ordered Hf$_{0.5}$Zr$_{0.5}$O$_2$ [Pc], vacancy-Mg pair (V$_{\mathrm{O}}$–Mg$_{\mathrm{Hf}}$), O site, 2 Hf + 1 Zr neighbours at a mean 2.11 Å, net moment 1 μB at charge +1 and 0 μB at charge 0 by HISS (remark: one charge is never the lowest (negative U); such values missed their lab check) -> emission width at 0 K (electron capture at charge +1) 0.61 eV
GaN (gallium mononitride), Sc-As pair (Sc$_{\mathrm{Ga}}$–As$_{\mathrm{N}}$), charge +2, spin 1, about Cs symmetry, nucleus: Ga with 3 N at 1.89 to 1.91 Å and 1 As at 2.39 Å, 2.39 Å from the atom with the most spin by DD-PBE0 on HSE06 geometries (remark: the isotropic part lacks core polarization) -> isotropic ⁶⁹Ga hyperfine coupling a -64.6 MHz, axial ⁶⁹Ga hyperfine coupling b (A∥ = a + 2b) 12.7 MHz
reaction AlH2(acac)* → AlH(acac)* + H* on Al-terminated NiAl(100), acac: acetylacetonate by harmonic transition-state theory on optB88-vdW//rev-vdW-DF2 (remark: the same calculation in rev-vdW-DF2 missed its lab check on barriers) -> log10 of the backward rate constant in s⁻¹ (300 °C, per site at unit coverages) 10.4, log10 of the reaction probability per collision from the gas (300 °C) 0.0
cubic BAs [F-43m], Be on B's site next to C on As's site, in its lowest form at each charge by DD-r2SCAN (remark: not checked against measurements) -> lowest principal value of the elastic dipole (positive if it expands the crystal) (charge -1, Fermi level at the valence band top) -10.3 eV, middle principal value of the elastic dipole (positive if it expands the crystal) (charge -1, Fermi level at the valence band top) -8.8 eV, highest principal value of the elastic dipole (positive if it expands the crystal) (charge -1, Fermi level at the valence band top) -8.8 eV
I-substituted β-Ga$_2$O$_3$ (C2/m, I on O sites, I/(I+O) = 5.56 at.%, 3.2×10²¹ cm⁻³), q = 0 dopants in a periodic supercell, 3 Ga first neighbours incl. 1 tetrahedral Ga, undoped-host r2SCAN lattice parameters, scalar-relativistic by r2SCAN (remark: not checked against measurements; the valence band edge is ill-defined) -> shift on doping of the lowest level into which the valence band edge splits -0.269 eV, spectral weight of the lowest level into which the valence band edge splits 47 %, shift on doping of the second-lowest level into which the valence band edge splits 1.016 eV, spectral weight of the second-lowest level into which the valence band edge splits 27 %
NH$_2$/NH-terminated β-Si$_3$N$_4$(10$\bar{1}$0) (4.5 NH$_2$/nm², 4.5 NH/nm²), etch step (*N)3SiF + HCl(g) → (*N)2SiClF + *NH (HCl breaking the Si-N back bond), 1.32 nm² supercell by rev-vdW-DF2//r2SCAN+rVV10 (remark: not checked against measurements) -> reaction energy (from the separated reactants to the product) 0.46 eV, reaction energy (from the separated reactants to the product, at the best site found) 0.20 eV
monoclinic hafnium(IV) oxide [P2$_1$/c], W-Si pair (W$_{\mathrm{Hf}}$–Si$_{\mathrm{Hf}}$), μ$_{tot}$(q = +3) = 1 μB, μ$_{tot}$(q = +2) = 0 μB by r2SCAN (remark: the same atoms are lower as another defect; one charge would lose its carrier to a band; from an extrapolated curve; such values missed their lab check) -> relaxation energy (charge +3, from the geometry of charge +2) 1.01 eV, Huang Rhys factor (charge +3, from the geometry of charge +2) 34
Si(100)-(2×1), with one F on each dimer atom, C atom (bonded to 3 H and Al; C-Al 1.97 Å; one of 2 alike) of intact adsorbed AlMe3, coverage 0.85 per nm² by HSE06 ΔSCF on r2SCAN+rVV10 geometries (remark: its lab check passed, but had no case like this; at best metastable, as a reacted form is lower) -> core-level C 1s binding energy (from the vacuum level of the adsorbate-free surface, calibrated to one measured line) 288.25 eV